Computed values

Compound & Space group & Case & Theory & Result \\
\hline
orthorhombic PbTe3Th & Fddd & temperature: 300 & r2SCAN & r2SCAN Boltzmann-transport lattice thermal conductivity κl along the best-conducting direction at 300 K 0.78 W/(m K); isotropic average of the lattice thermal conductivity tensor at 300 K without isotopic disorder (phonon Boltzmann equation, r2SCAN meta-GGA) 0.64 W/(m K); four-phonon scattering fraction for heat-carrying modes at 300 K from the Boltzmann transport equation with r2SCAN 11.3 %; phonon MFP at 50% of cumulative κL at 300 K from the Boltzmann transport equation with r2SCAN 29.7 nm; κL along a at 300 K (BTE, r2SCAN) 0.48 W/(m K); b-axis lattice thermal conductivity at 300 K from the Boltzmann transport equation with r2SCAN 0.78 W/(m K) \\
triclinic ordered Hf0.25Ti0.75O2 & P-1 & - & r2SCAN & r2SCAN Boltzmann-transport lattice thermal conductivity κl along the best-conducting direction at 300 K 4.19 W/(m K) \\